Simulation summary

| crystal | system | theory | remark | E(adsorbed products) − E(separated reactants) [eV] |
|---|---|---|---|---|
| a-Al2O3 (7.2 OH/nm²) | reaction [C2H5O]* + MoO2Cl2 → Cl* + [C2H5O]MoO2Cl at a full inhibitor layer of ethanol (bound by EtOH + OH* → C2H5O* + H2O; 5.4 per nm²), 1.11 nm² cell | ωB97M-V//r²SCAN+rVV10 | not checked against measurements; one patch of a glass that a learned potential made; the slab has a lower form | -0.76 |